Simulation summary

crystal	symmetry	system	method	remark	CBM effective mass [m_0]	experiment
polar orthorhombic HfO<sub>2</sub>	No. 29	+2.4% biaxial strain parallel to (001)	PBEsol	-	1.83	-
Si<sub>3</sub>GeN<sub>4</sub>SeO	No. 1	-	PBEsol	-	0.68	-
InS	No. 186	-	PBE+D3(BJ)	-	0.14	InS (orthorhombic, Pnnm): electron mass 0.4 m_e
ferroelectric TaLiO<sub>3</sub>	No. 161	uniaxial strain ∥ [11-20]: -0.75%	PBE	-	0.99	-
LaH<sub>2</sub>F	No. 191	-	PBEsol	-	1.60	-
SbI<sub>3</sub>	No. 173	uniaxial strain ∥ [11-20]: -3.6%	GLLB-SC	-	0.48	-
ordered Mg<sub>0.5</sub>Zn<sub>0.5</sub>SiAs<sub>2</sub>	No. 82	uniaxial ε_[110] = -3.6%, ε<sub>⊥</sub> = 0	PBEsol	-	0.25	-
ordered Na<sub>0.5</sub>Li<sub>0.5</sub>H	No. 123	-	r²SCAN	doubtful	0.47	-
GaBAsSb	No. 160	-	PBE	doubtful	0.32	-
MgCdPb2O4	P4mm	-	LDA	-	0.58	-
BaSc2TiO6	R32	-	PBE	-	1.07	-
CdZn3SeTe3	P3m1	at 3 GPa	r²SCAN+SOC	-	0.14	-
PbCsBrCl<sub>2</sub>	No. 123	-	LDA	-	0.17	-
Ba3VMnO8	R3m	-	PBEsol	-	1.87	-
BaSiO<sub>3</sub>	No. 38	-	PBEsol	-	0.43	-
CeSrO<sub>3</sub>	No. 156	under biaxial strain of -3% in the (0001) plane, other dimensions fixed	PBEsol+U	doubtful	6.41	-
AlGaO<sub>3</sub>	No. 8	uniaxial ε_[100] = +4.5%, ε<sub>⊥</sub> = 0	PBE	-	0.29	-
ordered Mg<sub>0.75</sub>Zn<sub>0.25</sub>O	No. 156	-3% biaxial strain parallel to (11-20)	PBEsol	-	0.30	-
SnPbO<sub>2</sub>	-	freestanding sheet, uniaxial strain of +0.5% in the sheet plane, transverse to the shortest primitive vector	LDA	-	1.10	-
HfAl<sub>2</sub>BaO<sub>6</sub>	No. 123	at 2.5 gigapascals	optB86b-vdW	-	0.55	-
Ca<sub>3</sub>S<sub>2</sub>Se	No. 187	-	LDA	-	0.57	-
ordered GaTe<sub>0.25</sub>Se<sub>0.75</sub>	No. 164	P-3m1 ordered phase, 17% dissimilar pairs	LDA	-	0.08	-
Ti<sub>2</sub>ZrBa<sub>3</sub>O<sub>9</sub>	No. 25	at 3 gigapascals	PBEsol	-	0.70	-
ordered Ba<sub>0.5</sub>Sr<sub>0.5</sub>Zr<sub>0.5</sub>Ti<sub>0.5</sub>O<sub>3</sub>	No. 25	-	vdW-DF-C09	-	0.59	-